- Al3GaO6 (R3), Sn substituting for Al (site 2 of 3), 16.7% Sn: r2SCAN net spin magnetisation per cell 0.919 μB, maximum atom-resolved spin moment 0.334 μB
- Cs2PtCl3F3 (Fmm2), neutral Cl-on-Pt antisite, 36-atom supercell: PBEsol net spin magnetisation per cell 1 μB
- Co₄GeSi₃ (R3), neutral Ge vacancy defect (Vac_Ge), supercell of 32 atoms: WC (remark: doubtful: the moment doesn't fit the electron count, so bands are partly filled on this k-mesh) net spin magnetisation per cell 2.892 μB, maximum atom-resolved spin moment 0.292 μB
- MoSeTe (Pmma), Bi replacing Mo (Bi_Mo) (next to 2 Se and 4 Te), substituted fraction x = 1/8: LDA (remark: doubtful) net spin magnetisation per cell 0.499 μB, maximum atom-resolved spin moment 0.091 μB